compound & case & theory & remark & Ir 4f7/2 XPS peak position on a Fermi-referenced binding-energy scale calibrated with one measured line [eV] & Ir 4f7/2 binding energy shift relative to the substrate peak [eV] \\
\hline
p(2×2)-O/Ir(111) (0.25 ML, fcc hollow) & surface Ir atom (bonded to 9 Ir, and to Ga of the adsorbate; 1.2 Å below the adsorbate-free surface's top heavy atom; one of 2 alike) beside reacted GaEt3 (split into C2H5Ga (on Ir and O), C2H5 (on O) and C2H5 (on Ir)), θ = 0.98 nm⁻² & PBEsol ΔSCF on r²SCAN+rVV10 geometries & its lab check passed, but had no case like this; other products may be lower & 60.44 & -0.37 \\